Computed values

| Crystal | Symmetry | Functional | Result |
|---|---|---|---|
| Y2CoRu3 | R-3m | DFT (r2SCAN) | maximum on-site magnetic moment 1.60 Bohr magnetons; magnetization 0.09 T; absolute value of the spin polarization at E<sub>F</sub> 29 %; magnetic energy difference ΔE = E<sub>other</sub> − E<sub>FM</sub> (lowest-energy other order) 29 meV per magnetic atom |
| Cd1 In8 P8 S8 Zn7 | P1 | hybrid DFT (HSE06) | net magnetic moment μ 0.00 Bohr magnetons per atom |
| Ca1 Fe2 P2 | I4/mmm | DFT-PBEsol | net magnetic moment μ 0.00 Bohr magnetons per atom |
| CuPt-ordered GaAs<sub>0.5</sub>P<sub>0.5</sub> | - | DFT (r2SCAN) | ionisation energy of a hydrogen-like donor 11.9 meV; a<sub>B</sub>* of a hydrogen-like donor 48.6 angstrom; effective static dielectric constant seen by a point charge 12.4 |